Computed values

## 3C-carborundum, substitutional Mn on the C site, +2 charge state with 3 unpaired spins, manganese displaced to an interstitial-like position next to its vacated site, excluding scattering by free carriers
HSE06 (partly with r2SCAN force constants) + T-matrix and Boltzmann transport results
remark: the same calculation in r2SCAN missed its lab check on dopants that give free carriers; the defect's scattering is probably a little low; leaves out scattering by the defect's spin or reorientation; may not be converged in the phonon mesh; from a small supercell, whose images affect the defect strongly
defect concentration for a 10% reduction in lattice thermal conductivity at 300 K: 1.8e+18 per cm³
defect concentration for a 50% reduction in lattice thermal conductivity at 300 K: 3.2e+19 per cm³

## ZnInGaO4 (indium gallium zinc oxide) (R3m, no. 160), Sb_In center, ordered structure, charge state +2, phonon-carrier scattering neglected, directionally averaged
r2SCAN + T-matrix and Boltzmann transport results
remark: this method missed its lab check on dopants that give free carriers; the defect's scattering is probably a little low; the real, disordered material conducts heat much less well
defect concentration for a 10% reduction in lattice thermal conductivity at 300 K: 1.1e+20 per cm³

## GaAs (gallium(III) arsenide), Zr_Ga center, defect charge +1, carrier-phonon scattering not included
HSE06 (partly with r2SCAN force constants) + T-matrix and Boltzmann transport results
remark: the same calculation in r2SCAN missed its lab check on dopants that give free carriers; the defect's scattering is probably a little low; from a small supercell, whose images affect the defect strongly
defect concentration for a 10% reduction in lattice thermal conductivity at 300 K: 7.8e+18 per cm³
defect concentration for a 50% reduction in lattice thermal conductivity at 300 K: 1.3e+20 per cm³

## Si (silicon), Mg_i center, defect charge +2, carrier-phonon scattering not included
PBEsol (partly with r2SCAN force constants) + T-matrix and Boltzmann transport results
remark: the same calculation in r2SCAN missed its lab check on dopants that give free carriers
defect concentration for a 10% reduction in lattice thermal conductivity at 300 K: 2.4e+19 per cm³
defect concentration for a 50% reduction in lattice thermal conductivity at 300 K: 4.3e+20 per cm³

## zinc blende GeSi (F-43m, no. 216), H_i center, ordered model, q = +1, without phonon-carrier scattering
HSE06 (partly with r2SCAN force constants) + T-matrix and Boltzmann transport results
remark: the same calculation in r2SCAN missed its lab check on dopants that give free carriers; the real, disordered material conducts heat much less well; rough, as an atom is too loosely held to be harmonic
defect concentration for a 10% reduction in lattice thermal conductivity at 300 K: 1.1e+19 per cm³
defect concentration for a 50% reduction in lattice thermal conductivity at 300 K: 2.7e+20 per cm³

## corundum (aluminum oxide), Ba_Al center, -1 charge state, Ba relaxed off-center, excluding scattering by free carriers, orientationally averaged
PBEsol (partly with r2SCAN force constants) + T-matrix and Boltzmann transport results
remark: the same calculation in r2SCAN missed its lab check on dopants that give free carriers; the defect's scattering is probably a little low
defect concentration for a 10% reduction in lattice thermal conductivity at 300 K: 1.5e+19 per cm³
defect concentration for a 50% reduction in lattice thermal conductivity at 300 K: 2.5e+20 per cm³

## β-gallium(III) oxide, O vacancy, threefold-coordinated O site with two tetrahedral Ga neighbors, +2 charge state, free-carrier scattering neglected, directionally averaged
PBEsol (partly with r2SCAN force constants) + T-matrix and Boltzmann transport results
remark: the same calculation in r2SCAN missed its lab check on dopants that give free carriers; the defect's scattering is probably a little low; a lower structure may have been missed; this charge state may not be the stable one
defect concentration for a 10% reduction in lattice thermal conductivity at 300 K: 2.5e+19 per cm³
defect concentration for a 50% reduction in lattice thermal conductivity at 300 K: 4.5e+20 per cm³

## GaSb (gallium antimonide), P_Sb center, neutral charge state
HSE06 (partly with r2SCAN force constants) + T-matrix and Boltzmann transport results
remark: the same calculation in r2SCAN missed its lab check
defect concentration for a 10% reduction in lattice thermal conductivity at 300 K: 2.5e+19 per cm³
defect concentration for a 50% reduction in lattice thermal conductivity at 300 K: 3.2e+20 per cm³